When Al7V24SbO72 (P-1) is calculated with DFT (r2SCAN), the theoretical density is 2.90 g/cm^3, the signed distance to the hull of all other phases (positive above) is 15 meV atom⁻¹ and the cohesive energy (E_coh) is 5.91 eV per atom.

We ran DFT (r2SCAN) on Y2Au2In (P4/mbm) and found that its theoretical density is 9.74 g/cm^3, its signed distance to the hull of all other phases (positive above) is -9 meV atom⁻¹, its cohesive energy (E_coh) is 4.41 eV per atom and its DOS at the Fermi level is 0.63 per eV per atom.

When Co1 Th1 Y2 (Pnma) is calculated with DFT (r2SCAN), the theoretical density is 7.25 g/cm^3, the signed distance to the hull of all other phases (positive above) is -23 meV atom⁻¹, the cohesive energy (E_coh) is 4.84 eV per atom and the DOS at the Fermi level is 0.87 per eV per atom.

In the lab, CaS (rock salt, Fm-3m) shows a density of 2.602 g/cm³ (298 K, X-ray density) and a cohesive energy of 219.1 kcal/mol. We ran DFT (r2SCAN) on B3 CaS and found that its theoretical density is 1.93 g/cm^3, its signed distance to the hull of all other phases (positive above) is 319 meV atom⁻¹ and its cohesive energy (E_coh) is 4.66 eV per atom.